Calculated properties

LiCe₃S₆ (Cmc2₁, No. 36)
functional: r²SCAN
nearest-neighbour Li–S distance: 2.46 Å
nearest-neighbour Ce–S distance: 2.72 Å

NaBaFeCmO₆ (F4̄3m, No. 216)
functional: r2SCAN+U
formation enthalpy: -2.22 eV per atom

Rb₂PbGeI₆ (Fm3̄m, No. 225)
functional: HSE06
calculated minimum vertical gap between the valence and conduction bands: 1.20 eV
bandgap calculated with spin–orbit coupling (SOC): 0.34 eV
calculated Eg^dir (with SOC): 0.34 eV

Na₂Ca₂Ta₃O₁₀ (I4/mmm, No. 139)
functional: r²SCAN
interband contribution to ε2 at 0.5 eV: 5.1
interband contribution to ε2 at 0.75 eV: 1.5
interband contribution to ε2 at 1 eV: 0.49
interband contribution to ε2 at 1.25 eV: 0.38
interband contribution to ε2 at 1.5 eV: 0.26
interband contribution to ε2 at 2 eV: 0.12